{"formula": "Pd2Au8Zn", "sg": "C2/m", "xc": "r²SCAN", "average net Bader charge per Pd atom [e]": 0.06, "average net Bader charge per Au atom [e]": -0.11, "average net Bader charge per Zn atom [e]": 0.74}
{"formula": "In2Zn2Mg2Sr", "sg": "R-3m", "xc": "r²SCAN", "average net Bader charge per Sr atom [e]": 1.38, "average net Bader charge per Mg atom [e]": 1.41, "average net Bader charge per Zn atom [e]": -0.56, "average net Bader charge per In atom [e]": -1.54}
{"formula": "Y2Au4Al3", "sg": "Cmce", "xc": "r²SCAN", "average net Bader charge per Y atom [e]": 1.76, "average net Bader charge per Au atom [e]": -2.07, "average net Bader charge per Al atom [e]": 1.59}
{"formula": "SrYb(OH)2Br2", "sg": "P3m1", "xc": "r²SCAN", "average net Bader charge per Sr atom [e]": 1.61, "average net Bader charge per Yb atom [e]": 1.62, "average net Bader charge per O atom [e]": -1.37, "average net Bader charge per H atom [e]": 0.56, "average net Bader charge per Br atom [e]": -0.80}